{"formula": "CH3C(C)C(C)CH3* → CH3C(C)C(C)CH2* + H* on Al/Ru-terminated RuAl(110)", "xc": "r2SCAN+rVV10//rev-vdW-DF2", "remark": "not checked against measurements; the slab's lower magnetic state isn't used", "reaction energy (each species adsorbed separately) [eV]": 0.01}
{"formula": "Hf(HN(CH3)2)(N(CH3)2)CpN adsorbed on Hf/N-terminated HfN(100)", "xc": "rev-vdW-DF2", "remark": "this method missed its lab check; some starts fell apart, so it may be short-lived", "formation energy (against Hf(s), CH4(g), NH3(g) and H2(g)) [eV]": 4.62}